| Formula | Space group | Case | Functional | Remark | Isotropic ¹⁸³W hyperfine coupling a [MHz] |
|---|---|---|---|---|---|
| monoclinic HfO2 | P2_1/c, no. 14 | defect pair of a magnesium-on-hafnium substitution and a tungsten-on-hafnium substitution, charge -1, spin 1/2, about C1 symmetry, nucleus: W with 7 O at 1.86 to 2.22 Å, part of the defect and with the most spin | HSE06 | transition-metal guests' couplings missed their lab check; much of the isotropic part may be the PAW potential's error; the PAW potential made test molecules' isotropic parts too large; the orbital term is left out, and may be large; the isotropic part lacks core polarization; in a test radical the isotropic part was over 25% off the all-electron value | -172 |